compound; space group; functional; result
Hg3BeTe4; I-42m; r2SCAN+rVV10; "root-mean-square displacement of mercury along the c axis at 298 K 0.181 Å; u_rms of Hg perpendicular to c at 298 K 0.181 Å; root-mean-square displacement of beryllium along the c axis at 298 K 0.126 Å; u_rms of Be perpendicular to c at 298 K 0.129 Å; root-mean-square displacement of tellurium along the c axis at 298 K 0.130 Å; u_rms of Te perpendicular to c at 298 K 0.130 Å"
orthorhombic HoScS₃; #62; r2SCAN; "RMS atomic displacement (Ho, a axis, 298 K) 0.079 Å; b-axis RMS displacement of Ho at 298 K 0.123 Å; root-mean-square displacement of holmium along the c axis at 298 K 0.097 Å; RMS atomic displacement (Sc, a axis, 298 K) 0.081 Å; b-axis RMS displacement of Sc at 298 K 0.087 Å; root-mean-square displacement of scandium along the c axis at 298 K 0.091 Å"
rhombohedral Ba₄RhO₆; #167; r2SCAN; "root-mean-square displacement of barium along the c axis at 298 K 0.088 Å; u_rms of Ba perpendicular to c at 298 K 0.091 Å; root-mean-square displacement of rhodium along the c axis at 298 K 0.063 Å; u_rms of Rh perpendicular to c at 298 K 0.068 Å; root-mean-square displacement of oxygen along the c axis at 298 K 0.092 Å; u_rms of O perpendicular to c at 298 K 0.095 Å"
tetragonal ScGeNbO₆; #102; r2SCAN; "root-mean-square displacement of oxygen along the c axis at 298 K 0.068 Å; u_rms of O perpendicular to c at 298 K 0.074 Å"
orthorhombic PtGeS; #29; r2SCAN; "RMS atomic displacement (Pt, a axis, 298 K) 0.056 Å; b-axis RMS displacement of Pt at 298 K 0.055 Å; root-mean-square displacement of platinum along the c axis at 298 K 0.056 Å; RMS atomic displacement (Ge, a axis, 298 K) 0.062 Å; b-axis RMS displacement of Ge at 298 K 0.062 Å; root-mean-square displacement of germanium along the c axis at 298 K 0.063 Å"
tetragonal TiBe₁₂; #139; r2SCAN; "root-mean-square displacement of titanium along the c axis at 298 K 0.059 Å; u_rms of Ti perpendicular to c at 298 K 0.054 Å; root-mean-square displacement of beryllium along the c axis at 298 K 0.078 Å; u_rms of Be perpendicular to c at 298 K 0.073 Å"
orthorhombic Ba₆Mg₇H₂₆; #71; r2SCAN; "RMS atomic displacement (H, a axis, 298 K) 0.163 Å; b-axis RMS displacement of H at 298 K 0.168 Å; root-mean-square displacement of hydrogen along the c axis at 298 K 0.168 Å"
CuScZrSe4; Imma; r2SCAN; "RMS atomic displacement (Cu, a axis, 298 K) 0.109 Å; b-axis RMS displacement of Cu at 298 K 0.117 Å; root-mean-square displacement of copper along the c axis at 298 K 0.111 Å; RMS atomic displacement (Sc, a axis, 298 K) 0.100 Å; b-axis RMS displacement of Sc at 298 K 0.094 Å; root-mean-square displacement of scandium along the c axis at 298 K 0.096 Å"
monoclinic ZrSe₂S; #11; r2SCAN+rVV10; "RMS atomic displacement (Zr, a axis, 298 K) 0.084 Å; b-axis RMS displacement of Zr at 298 K 0.069 Å; root-mean-square displacement of zirconium along the c axis at 298 K 0.089 Å; RMS atomic displacement (Se, a axis, 298 K) 0.095 Å; b-axis RMS displacement of Se at 298 K 0.092 Å; root-mean-square displacement of selenium along the c axis at 298 K 0.096 Å"
rhombohedral RbRa₂Ni₂F₉; #160; r2SCAN+U; "root-mean-square displacement of rubidium along the c axis at 298 K 0.119 Å; u_rms of Rb perpendicular to c at 298 K 0.112 Å; root-mean-square displacement of radium along the c axis at 298 K 0.087 Å; u_rms of Ra perpendicular to c at 298 K 0.091 Å; root-mean-square displacement of nickel along the c axis at 298 K 0.087 Å; u_rms of Ni perpendicular to c at 298 K 0.078 Å"
YCoSi2; Cmcm; r2SCAN; "RMS atomic displacement (Si, a axis, 298 K) 0.090 Å; b-axis RMS displacement of Si at 298 K 0.073 Å; root-mean-square displacement of silicon along the c axis at 298 K 0.079 Å"
orthorhombic CuMg₁₄AlO₁₆; #47; r2SCAN; "RMS atomic displacement (Al, a axis, 298 K) 0.109 Å; b-axis RMS displacement of Al at 298 K 0.062 Å; root-mean-square displacement of aluminum along the c axis at 298 K 0.052 Å; RMS atomic displacement (O, a axis, 298 K) 0.066 Å; b-axis RMS displacement of O at 298 K 0.065 Å; root-mean-square displacement of oxygen along the c axis at 298 K 0.064 Å"
monoclinic CaSeO₄·2H₂O; #15; r2SCAN+rVV10; "RMS atomic displacement (Se, a axis, 298 K) 0.086 Å; b-axis RMS displacement of Se at 298 K 0.099 Å; root-mean-square displacement of selenium along the c axis at 298 K 0.094 Å; RMS atomic displacement (O, a axis, 298 K) 0.144 Å; b-axis RMS displacement of O at 298 K 0.134 Å; root-mean-square displacement of oxygen along the c axis at 298 K 0.134 Å"
orthorhombic Zn₃BeO₄; #31; r2SCAN; "RMS atomic displacement (O, a axis, 298 K) 0.075 Å; b-axis RMS displacement of O at 298 K 0.075 Å; root-mean-square displacement of oxygen along the c axis at 298 K 0.076 Å"
tetragonal Rb₃Li₂GaMo₄O₁₆; #122; r2SCAN; "root-mean-square displacement of rubidium along the c axis at 298 K 0.182 Å; u_rms of Rb perpendicular to c at 298 K 0.171 Å; root-mean-square displacement of lithium along the c axis at 298 K 0.155 Å; u_rms of Li perpendicular to c at 298 K 0.146 Å; root-mean-square displacement of gallium along the c axis at 298 K 0.116 Å; u_rms of Ga perpendicular to c at 298 K 0.140 Å"
hexagonal Cs₃Cr₂Br₉; #194; r2SCAN+U+rVV10; "root-mean-square displacement of cesium along the c axis at 298 K 0.168 Å; u_rms of Cs perpendicular to c at 298 K 0.157 Å; root-mean-square displacement of chromium along the c axis at 298 K 0.129 Å; u_rms of Cr perpendicular to c at 298 K 0.123 Å; root-mean-square displacement of bromine along the c axis at 298 K 0.151 Å; u_rms of Br perpendicular to c at 298 K 0.146 Å"